Calculated properties

## wurtzite BP(10-10) surface (P63mc), d_slab = 8.3 Å
DFT (r2SCAN) results
E_vac − E_CBM: 4.40 eV